We ran DFT-PBEsol on SrPd<sub>2</sub>Si<sub>2</sub> [P4/nmm] (wavelength: 633, thickness: 10) and found that its average C<sub>abs</sub>/V of a small sphere in water (λ = 400–700 nm) is 35.9 μm² per μm³, its average C<sub>abs</sub>/V of a small sphere in water (λ = 700–1350 nm) is 4.1 μm² per μm³ and its average interband ε<sub>2</sub> from 800 to 2500 nm is 40.5. When δ-Sb<sub>2</sub>Te is calculated with r²SCAN+rVV10, the average C<sub>abs</sub>/V of a small sphere in water (λ = 400–700 nm) is 7.2 μm² per μm³. When CaNi2Zn2 [I4/mmm] (wavelength: 633, thickness: 10) is calculated with DFT-PBEsol, the average C<sub>abs</sub>/V of a small sphere in water (λ = 400–700 nm) is 16.9 μm² per μm³, the average C<sub>abs</sub>/V of a small sphere in water (λ = 700–1350 nm) is 4.6 μm² per μm³ and the average interband ε<sub>2</sub> from 800 to 2500 nm is 32.4. We ran DFT-PBEsol on MgRh<sub>4</sub>Ir<sub>4</sub> [I4/mmm] (wavelength: 633, thickness: 10) and found that its average C<sub>abs</sub>/V of a small sphere in water (λ = 400–700 nm) is 8.5 μm² per μm³, its average C<sub>abs</sub>/V of a small sphere in water (λ = 700–1350 nm) is 2.1 μm² per μm³ and its average interband ε<sub>2</sub> from 800 to 2500 nm is 95.1. When Ba<sub>2</sub>TiNbO<sub>5</sub>S [P4mm] (wavelength: 633, thickness: 10) is calculated with DFT-r2SCAN, the average C<sub>abs</sub>/V of a small sphere in water (λ = 400–700 nm) is 2.4 μm² per μm³, the average C<sub>abs</sub>/V of a small sphere in water (λ = 700–1350 nm) is 15.1 μm² per μm³ and the average interband ε<sub>2</sub> from 800 to 2500 nm is 5.9. We ran DFT-PBEsol on UTc<sub>3</sub>C [Pm-3m] (wavelength: 633, thickness: 10) and found that its average C<sub>abs</sub>/V of a small sphere in water (λ = 400–700 nm) is 9.4 μm² per μm³, its average C<sub>abs</sub>/V of a small sphere in water (λ = 700–1350 nm) is 2.7 μm² per μm³ and its average interband ε<sub>2</sub> from 800 to 2500 nm is 58.3. When antiperovskite Sc3AlC [Pm-3m] is calculated with DFT-r2SCAN, the average C<sub>abs</sub>/V of a small sphere in water (λ = 400–700 nm) is 10.1 μm² per μm³. When BaRu<sub>2</sub>Sb<sub>2</sub> [I4/mmm] (wavelength: 633, thickness: 10) is calculated with DFT-PBEsol, the average C<sub>abs</sub>/V of a small sphere in water (λ = 400–700 nm) is 17.7 μm² per μm³, the average C<sub>abs</sub>/V of a small sphere in water (λ = 700–1350 nm) is 6.4 μm² per μm³ and the average interband ε<sub>2</sub> from 800 to 2500 nm is 21.7. We ran DFT-PBEsol on LuThRh6 [Fm-3m] (wavelength: 633, thickness: 10) and found that its average C<sub>abs</sub>/V of a small sphere in water (λ = 400–700 nm) is 21.2 μm² per μm³, its average C<sub>abs</sub>/V of a small sphere in water (λ = 700–1350 nm) is 2.7 μm² per μm³ and its average interband ε<sub>2</sub> from 800 to 2500 nm is 54.7. When ZnAl [P-6m2] (wavelength: 633, thickness: 10) is calculated with DFT-PBEsol, the average C<sub>abs</sub>/V of a small sphere in water (λ = 400–700 nm) is 2.4 μm² per μm³, the average C<sub>abs</sub>/V of a small sphere in water (λ = 700–1350 nm) is 0.7 μm² per μm³ and the average interband ε<sub>2</sub> from 800 to 2500 nm is 100.8. We ran DFT-PBEsol on ScRh4Ir [C2/m] (wavelength: 633, thickness: 10) and found that its average C<sub>abs</sub>/V of a small sphere in water (λ = 400–700 nm) is 11.4 μm² per μm³, its average C<sub>abs</sub>/V of a small sphere in water (λ = 700–1350 nm) is 2.0 μm² per μm³ and its average interband ε<sub>2</sub> from 800 to 2500 nm is 88.3. When Li<sub>6</sub>Zr<sub>2</sub>Pt<sub>4</sub>Cd<sub>3</sub> [I4/mmm] (wavelength: 633, thickness: 10) is calculated with DFT-PBEsol, the average C<sub>abs</sub>/V of a small sphere in water (λ = 400–700 nm) is 24.9 μm² per μm³, the average C<sub>abs</sub>/V of a small sphere in water (λ = 700–1350 nm) is 4.7 μm² per μm³ and the average interband ε<sub>2</sub> from 800 to 2500 nm is 37.3. We ran DFT-PBEsol on BaPd<sub>2</sub>Al<sub>5</sub> [Immm] (wavelength: 633, thickness: 10) and found that its average C<sub>abs</sub>/V of a small sphere in water (λ = 400–700 nm) is 16.5 μm² per μm³, its average C<sub>abs</sub>/V of a small sphere in water (λ = 700–1350 nm) is 5.2 μm² per μm³ and its average interband ε<sub>2</sub> from 800 to 2500 nm is 36.1. When Na<sub>2</sub>Cd<sub>3</sub>SnAs<sub>4</sub> [Cm] is calculated with r²SCAN+rVV10, the average C<sub>abs</sub>/V of a small sphere in water (λ = 400–700 nm) is 6.0 μm² per μm³. When AgSnSb<sub>3</sub>Te<sub>3</sub> [R3m] (wavelength: 633, thickness: 10) is calculated with DFT-r2SCAN, the average C<sub>abs</sub>/V of a small sphere in water (λ = 400–700 nm) is 5.9 μm² per μm³, the average C<sub>abs</sub>/V of a small sphere in water (λ = 700–1350 nm) is 1.7 μm² per μm³ and the average interband ε<sub>2</sub> from 800 to 2500 nm is 110.8. When Nb<sub>8</sub>MoC<sub>8</sub> [P-31m] (wavelength: 633, thickness: 10) is calculated with DFT-PBEsol, the average C<sub>abs</sub>/V of a small sphere in water (λ = 400–700 nm) is 16.9 μm² per μm³, the average C<sub>abs</sub>/V of a small sphere in water (λ = 700–1350 nm) is 4.1 μm² per μm³ and the average interband ε<sub>2</sub> from 800 to 2500 nm is 55.0. When Pd2Te4Se3 [P31m] (wavelength: 633, thickness: 10) is calculated with DFT-r2SCAN, the average C<sub>abs</sub>/V of a small sphere in water (λ = 400–700 nm) is 11.6 μm² per μm³, the average C<sub>abs</sub>/V of a small sphere in water (λ = 700–1350 nm) is 2.7 μm² per μm³ and the average interband ε<sub>2</sub> from 800 to 2500 nm is 56.7. We ran DFT-r2SCAN on tin antimonide [P-3m1] (wavelength: 633, thickness: 10) and found that its average C<sub>abs</sub>/V of a small sphere in water (λ = 400–700 nm) is 6.1 μm² per μm³, its average C<sub>abs</sub>/V of a small sphere in water (λ = 700–1350 nm) is 1.3 μm² per μm³ and its average interband ε<sub>2</sub> from 800 to 2500 nm is 113.0. When Rh<sub>2</sub>Si [Pnma] is calculated with DFT-r2SCAN, the average C<sub>abs</sub>/V of a small sphere in water (λ = 400–700 nm) is 15.2 μm² per μm³. When BaPt2Bi2 [I4/mmm] (wavelength: 633, thickness: 10) is calculated with DFT-PBEsol, the average C<sub>abs</sub>/V of a small sphere in water (λ = 400–700 nm) is 20.2 μm² per μm³, the average C<sub>abs</sub>/V of a small sphere in water (λ = 700–1350 nm) is 5.2 μm² per μm³ and the average interband ε<sub>2</sub> from 800 to 2500 nm is 16.5. When WC-type hafnium monosulfide is calculated with DFT-r2SCAN, the average C<sub>abs</sub>/V of a small sphere in water (λ = 400–700 nm) is 11.4 μm² per μm³.